{"formula": "Ru(0001) (clean surface)", "case": "reaction Ru(EtCp)2 → C14H17Ru* + H* (by C-H scission; Ru(EtCp)2 = bis(ethylcyclopentadienyl)ruthenium) at a full inhibitor layer of acetone (bound by acetone → C3H5O* + ½ H2; 4.4 per nm²), at a gas pressure of 10 Pa, in a 1.57 nm² simulation cell", "xc": "transition-state theory on r2SCAN+rVV10", "remark": "not checked against measurements; a spectator ligand has slipped on or left its metal; an unconfirmed saddle; assumes that the H is carried off; the inhibitors move aside, over an unknown barrier; with estimated vibrations", "log10 of the net turnover frequency in s⁻¹ at 150 °C, neglecting competing reactions": -24.7, "log10 of the net turnover frequency in s⁻¹ at 250 °C, neglecting competing reactions": -20.3, "log10 of the net turnover frequency in s⁻¹ at 350 °C, neglecting competing reactions": -17.2}
{"formula": "a-SiO2 with an OH site density of 4.1 sites/nm²", "case": "reaction O-[C3H9Si]* + Al(iBu)3 → O-Al(iBu)2* + [C3H9Si]iBu (Al(iBu)3 = triisobutylaluminium) at a full inhibitor layer of (dimethylamino)trimethylsilane (bound by SiMe3(NMe2) + H* → SiC3H9* + C2H7N; 2.8 per nm²), A = 1.45 nm² per cell", "xc": "HSE06-D3(BJ)//r2SCAN+rVV10", "remark": "not checked against measurements; one patch of a glass that a learned potential made; the slab has a lower form", "energy of the adsorbed products relative to the separated reactants [eV]": -0.72, "overall energy change of reaction from isolated reactants to isolated products [eV]": -0.59}
{"formula": "Cu(111) (clean surface)", "case": "reaction HfCp2Me2 → Hf(C5H5)2Me* + Me* (HfCp2Me2 = bis(cyclopentadienyl)dimethylhafnium) at a full inhibitor layer of acetic acid (bound by AcOH → C2H3O2* + ½ H2; 6.7 per nm²), less one molecule per cell,, at a gas pressure of 10 Pa, in a 1.48 nm² simulation cell", "xc": "transition-state theory on r2SCAN+rVV10", "remark": "not checked against measurements; an unconfirmed saddle; the inhibitors move aside, over an unknown barrier; the product can fall back, so it assumes a further step that takes 1 s; with estimated vibrations", "log10 of the net turnover frequency in s⁻¹ at 150 °C, neglecting competing reactions": -21.7, "log10 of the net turnover frequency in s⁻¹ at 250 °C, neglecting competing reactions": -20.3, "log10 of the net turnover frequency in s⁻¹ at 350 °C, neglecting competing reactions": -19.3}
{"formula": "W(110) (clean surface)", "case": "reaction [C2H5O]* + MoO2Cl2 → Cl* + [C2H5O]MoO2Cl* at a full inhibitor layer of ethanol (bound by EtOH → C2H5O* + ½ H2; 6.7 per nm²), less one molecule per cell,, at a gas pressure of 10 Pa, in a 1.48 nm² simulation cell", "xc": "transition-state theory on r2SCAN+rVV10", "remark": "not checked against measurements; from a constrained structure, not a true saddle; the adsorbed precursor is ionized, so this holds only at about one per cell; the reference layer relaxed to a lower form; the top may be a constrained point on the way into the layer; with estimated vibrations", "log10 of the pre-exponential factor for the reaction from the adsorbed state in s⁻¹ at 400 °C": 12.0, "log10 of the forward rate constant from the adsorbed state (s⁻¹) at 400 °C": 10.2}